Calculated properties

1. Ag2GaAlTe4 [I-4]: a model fitted to full electron-phonon transport (PBEsol, on bands fitted to HSE06's, with spin-orbit coupling) peak directionally averaged thermoelectric power factor for electrons, predicted by a model fit to full matrix elements 13 μW/(cm K²)
2. monoclinic digallium trisulfide [Cc]: a model fitted to full electron-phonon transport (PBEsol, on bands fitted to HSE06's) peak directionally averaged thermoelectric power factor for electrons, predicted by a model fit to full matrix elements 3.6 μW/(cm K²)
3. Bi2OSe2 [P4/nmm]: a model fitted to full electron-phonon transport (PBEsol, on bands fitted to HSE06's, with spin-orbit coupling) peak directionally averaged thermoelectric power factor for electrons, predicted by a model fit to full matrix elements 27 μW/(cm K²)
4. tetragonal ordered ZnSe$_{0.5}$S$_{0.5}$ [P$\bar{4}$m2]: a model fitted to full electron-phonon transport (PBEsol, on bands fitted to HSE06's) peak directionally averaged thermoelectric power factor for electrons, predicted by a model fit to full matrix elements 4.5 μW/(cm K²)
5. rhombohedral stannic selenide [R$\bar{3}$m]: a model fitted to full electron-phonon transport (PBEsol, on bands fitted to HSE06's) peak directionally averaged thermoelectric power factor for electrons, predicted by a model fit to full matrix elements 11 μW/(cm K²)
6. tetragonal Li$_2$SrSnTe$_4$ [I$\bar{4}$2m]: a model fitted to full electron-phonon transport (PBEsol, on bands fitted to HSE06's, with spin-orbit coupling) peak directionally averaged thermoelectric power factor for electrons, predicted by a model fit to full matrix elements 4.1 μW/(cm K²)
7. trigonal SrAs$_2$O$_6$ [P$\bar{3}$1m]: a model fitted to full electron-phonon transport (PBEsol, on bands fitted to HSE06's) peak directionally averaged thermoelectric power factor for electrons, predicted by a model fit to full matrix elements 2.4 μW/(cm K²)
8. defect chalcopyrite mercury selenogallate: a model fitted to full electron-phonon transport (PBEsol, on bands fitted to HSE06's) peak directionally averaged thermoelectric power factor for electrons, predicted by a model fit to full matrix elements 6.0 μW/(cm K²)
9. tetragonal SnGe$_2$O$_6$ [P4$_2$/mnm], carriers: electrons: a model fitted to full electron-phonon transport (PBEsol, on bands fitted to HSE06's) peak directionally averaged thermoelectric power factor for electrons, predicted by a model fit to full matrix elements 5.2 μW/(cm K²)
10. tetragonal ErZnAsO [P4/nmm]: a model fitted to full electron-phonon transport (PBEsol, on bands fitted to HSE06's) peak directionally averaged thermoelectric power factor for electrons, predicted by a model fit to full matrix elements 4.1 μW/(cm K²)
11. trigonal ordered AgIn$_{0.5}$Ga$_{0.5}$O$_2$ [P$\bar{3}$m1], carriers: electrons: a model fitted to full electron-phonon transport (PBEsol, on bands fitted to HSE06's) peak directionally averaged thermoelectric power factor for electrons, predicted by a model fit to full matrix elements 6.4 μW/(cm K²)
12. cubic Zn$_4$OSe$_3$ [P$\bar{4}$3m]: a model fitted to full electron-phonon transport (PBEsol, on bands fitted to HSE06's) peak directionally averaged thermoelectric power factor for electrons, predicted by a model fit to full matrix elements 6.8 μW/(cm K²)